Crystal  Symmetry  System  Theory  Remark  Result
polonium trioxide  No. 167  -  DFT (r2SCAN)  -  ΔEf -0.46 eV atom⁻¹
(100)-oriented BaNi2P8 surface  No. 44  non-spin-polarized  DFT (r2SCAN)  perhaps lowered by a distortion  surface energy γ 0.37 J/m2
(01-11)-oriented Li3Cu2Zn4 surface  No. 164  -  DFT (r2SCAN)  -  work function 3.04 eV
Ga9ON7  No. 156  -  DFT (r2SCAN)  -  photon-energy span of the hyperbolic band 0.34 eV; chroma in the L*a*b* color space 20; L* 56; a* (redness/greenness) -8; CIE b* 18; lowest plasma energy ħω_p over all polarisations 0.29 eV